r2SCAN meta-GGA gives a neutral Zr antisite on the Cu site in ZnCu4Zr (space group #216) (supercell of 24 atoms) an average displacement of first-nearest-neighbor atoms away from the defect site of 0.088 angstrom and a largest displacement of a host atom of 0.104 angstrom.
r2SCAN meta-GGA predicts that a neutral Ag antisite on the Bi site in Bi2Ag9Y (space group #2) (supercell of 36 atoms) has an average displacement of first-nearest-neighbor atoms away from the defect site of -0.063 angstrom and a largest displacement of a host atom of 0.194 angstrom.
r2SCAN meta-GGA gives a neutral W antisite on the Mo site in MoW6Ta (space group #123) (supercell of 32 atoms) an average displacement of first-nearest-neighbor atoms away from the defect site of 0.003 angstrom and a largest displacement of a host atom of 0.003 angstrom.
r2SCAN meta-GGA predicts that a neutral Y antisite on the Sc site (site 1 of 4) in AlSc4YN6 (space group #6) (supercell of 24 atoms) has an average displacement of first-nearest-neighbor atoms away from the defect site of 0.062 angstrom and a largest displacement of a host atom of 0.088 angstrom.
r2SCAN meta-GGA predicts that a neutral Ga vacancy in defect stannite zinc gallium selenide (supercell of 35 atoms) has an average displacement of first-nearest-neighbor atoms away from the defect site of -0.143 angstrom and a largest displacement of a host atom of 0.155 angstrom.
r2SCAN+D3(BJ) predicts that a neutral Hf-on-Nb antisite in HfNbTe4 (space group P-3m1) (24-atom cell) has an average displacement of first-nearest-neighbor atoms away from the defect site of 0.033 angstrom and a largest displacement of a host atom of 0.033 angstrom.
r2SCAN meta-GGA predicts that a neutral Si vacancy (site 2 of 4) in Ge7Si4C3 (space group #160) (supercell of 42 atoms) has an average displacement of first-nearest-neighbor atoms away from the defect site of -0.428 angstrom and a largest displacement of a host atom of 0.448 angstrom.
r2SCAN meta-GGA predicts that a neutral Fe antisite on the Pd site in FePdCl4 (space group #82) (supercell of 24 atoms) has an average displacement of first-nearest-neighbor atoms away from the defect site of -0.027 angstrom and a largest displacement of a host atom of 0.131 angstrom.
r2SCAN meta-GGA predicts that a neutral Li vacancy (site 1 of 2) in ThCaLi2Te4 (space group #10) (supercell of 32 atoms) has an average displacement of first-nearest-neighbor atoms away from the defect site of 0.038 angstrom and a largest displacement of a host atom of 0.060 angstrom.
r2SCAN meta-GGA predicts that a neutral Ag antisite on the Ir site in ZnAgIrLa2 (space group #2) (supercell of 30 atoms) has an average displacement of first-nearest-neighbor atoms away from the defect site of 0.084 angstrom and a largest displacement of a host atom of 0.231 angstrom.
r2SCAN meta-GGA predicts that a neutral Ga antisite on the Zn site in GaZnBa (space group #62) (supercell of 24 atoms) has an average displacement of first-nearest-neighbor atoms away from the defect site of -0.031 angstrom and a largest displacement of a host atom of 0.096 angstrom.
r2SCAN meta-GGA gives a neutral N vacancy (site 4 of 4) in Zr5Hf2C3N4 (space group #8) (supercell of 42 atoms) an average displacement of first-nearest-neighbor atoms away from the defect site of 0.075 angstrom and a largest displacement of a host atom of 0.092 angstrom.
HSE06 hybrid DFT gives a neutral S antisite on the Se site (site 4 of 5) in ordered BeZn2S0.5Se2.5 (space group #156) (supercell of 48 atoms) an average displacement of first-nearest-neighbor atoms away from the defect site of -0.082 angstrom and a largest displacement of a host atom of 0.103 angstrom.
r2SCAN meta-GGA predicts that a neutral Se vacancy (site 1 of 4) in ordered Cd0.2Zn0.8Se0.8Te0.2 (space group #8) (supercell of 30 atoms) has an average displacement of first-nearest-neighbor atoms away from the defect site of -0.046 angstrom and a largest displacement of a host atom of 0.903 angstrom.
r2SCAN meta-GGA gives a neutral Si vacancy (site 2 of 2) in SrLaRu2Si2 (space group P4mm) (24-atom cell) an average displacement of first-nearest-neighbor atoms away from the defect site of 0.062 angstrom and a largest displacement of a host atom of 0.105 angstrom.
r2SCAN meta-GGA gives a neutral Nb vacancy in NbRhP (space group Pnma) (24-atom cell) an average displacement of first-nearest-neighbor atoms away from the defect site of -0.015 angstrom and a largest displacement of a host atom of 0.142 angstrom.
DFT (PBEsol) gives a neutral Ti antisite on the Co site (4-fold site) in Co7Ti4Ge6 (space group #229) (supercell of 34 atoms) an average displacement of first-nearest-neighbor atoms away from the defect site of 0.101 angstrom and a largest displacement of a host atom of 0.103 angstrom.
r2SCAN meta-GGA gives a neutral P vacancy (site 4 of 8) in ordered In0.375Ga0.25Al0.375P (space group #6) (supercell of 32 atoms) an average displacement of first-nearest-neighbor atoms away from the defect site of -0.120 angstrom and a largest displacement of a host atom of 0.392 angstrom.
r2SCAN+D3(BJ) gives a neutral N vacancy (site 3 of 9) in BiN9 (space group #2) (supercell of 40 atoms) an average displacement of first-nearest-neighbor atoms away from the defect site of -0.633 angstrom and a largest displacement of a host atom of 0.936 angstrom.
r2SCAN meta-GGA predicts that a neutral In vacancy (site 1 of 2) in Ga2InPAs2 (space group #156) (supercell of 36 atoms) has an average displacement of first-nearest-neighbor atoms away from the defect site of -0.422 angstrom and a largest displacement of a host atom of 0.450 angstrom.
DFT (PBEsol) predicts that a neutral Zn vacancy (6-fold site) in ZnCdSiO4 (space group #8) (supercell of 28 atoms) has an average displacement of first-nearest-neighbor atoms away from the defect site of 0.047 angstrom and a largest displacement of a host atom of 0.269 angstrom.
r2SCAN meta-GGA predicts that a neutral Cu-on-Ag antisite (next to 8 Ag and 4 Cu) in Ag7Cu (space group I4/mmm) (32-atom cell) has an average displacement of first-nearest-neighbor atoms away from the defect site of -0.053 angstrom and a largest displacement of a host atom of 0.065 angstrom.
r2SCAN meta-GGA gives a neutral vanadium vacancy in V3TaTi4C4 (space group #160) (supercell of 24 atoms) an average displacement of first-nearest-neighbor atoms away from the defect site of 0.043 angstrom and a largest displacement of a host atom of 0.102 angstrom.
r2SCAN meta-GGA gives a neutral Ba vacancy (14-fold site) in Ag2Ba4O (space group #11) (supercell of 28 atoms) (remark: doubtful: a label or description may not fit the structure that was computed) an average displacement of first-nearest-neighbor atoms away from the defect site of 0.571 angstrom.